First-principles data

## orthorhombic Li2B4O7 (Imm2, No. 44)
DFT (r2SCAN) results
D_calc: 2.12 g/cm³
formation energy with respect to competing phases: 73 meV per atom
cohesive energy (E_coh): 6.19 eV atom⁻¹
experiment: Li2B4O7 (I41cd): density = 2.44 g/cm³ (single crystal)

## orthorhombic Zn3Al2Sb2Te3 (Imm2, No. 44)
r²SCAN+rVV10 results
D_calc: 5.10 g/cm³
formation energy with respect to competing phases: 8 meV per atom
cohesive energy (E_coh): 2.97 eV atom⁻¹

## LiOH (P4/nmm)
DFT (r2SCAN) results
D_calc: 1.51 g/cm³
formation energy with respect to competing phases: -74 meV per atom
cohesive energy (E_coh): 3.89 eV atom⁻¹
experiment: density = 1.46 g/cm³, cohesive energy = 1111.1 kJ/mol (standard enthalpy of atomisation at 298 K)

## orthorhombic MgCoSi (Imma, No. 74)
DFT (r2SCAN) results
D_calc: 4.64 g/cm³
cohesive energy (E_coh): 3.95 eV atom⁻¹
total DOS at the Fermi energy: 0.38 per eV per atom

## RhAl5 (I4/mcm)
DFT (PBE) results
D_calc: 3.94 g/cm³
formation energy with respect to competing phases: 21 meV per atom
cohesive energy (E_coh): 4.25 eV atom⁻¹
total DOS at the Fermi energy: 0.37 per eV per atom

## hexagonal Ho3Pt2Al3Si (P-62m, No. 189)
DFT (PBE) results
D_calc: 9.25 g/cm³
formation energy with respect to competing phases: 107 meV per atom
total DOS at the Fermi energy: 0.38 per eV per atom

## triclinic HBO2 (P1, No. 1)
r²SCAN+rVV10 results
D_calc: 2.34 g/cm³
formation energy with respect to competing phases: 50 meV per atom
cohesive energy (E_coh): 5.57 eV atom⁻¹
experiment: HBO2 (I, cubic, P-43n): density = 2.486 g/cm³

## orthorhombic ZrOsSi (Pnma, No. 62)
DFT (r2SCAN) results
D_calc: 10.58 g/cm³
formation energy with respect to competing phases: 5 meV per atom
cohesive energy (E_coh): 7.07 eV atom⁻¹
total DOS at the Fermi energy: 0.13 per eV per atom

## tetragonal SrMnBiF (P4/nmm, No. 129)
DFT (r2SCAN) results
D_calc: 6.67 g/cm³
formation energy with respect to competing phases: -31 meV per atom
cohesive energy (E_coh): 3.97 eV atom⁻¹

## monoclinic NaCuNi2O6 (C2/m, No. 12)
DFT (r2SCAN) results
D_calc: 3.94 g/cm³
formation energy with respect to competing phases: 45 meV per atom
cohesive energy (E_coh): 4.13 eV atom⁻¹

## rhombohedral La3Th2Te4I2 (R-3m, No. 166)
vdW-DF3-opt2 results
D_calc: 7.21 g/cm³
total DOS at the Fermi energy: 0.582 per eV per atom

## tetragonal Mg4TlSbAs2 (P4/mmm, No. 123)
DFT (r2SCAN) results
D_calc: 4.47 g/cm³
cohesive energy (E_coh): 2.64 eV atom⁻¹